Calculated properties

Within RPBE//rev-vdW-DF2, NH(ads) on Co(0001) (slab area 0.85 × 10⁻¹⁴ cm² per cell) (remark: not checked against measurements; lies above a mixture of thinner and denser layers in rev-vdW-DF2) is found to have a mean formation energy per adsorbate (10.6 per nm², against NH3(g) and H2(g)) of 0.56 eV.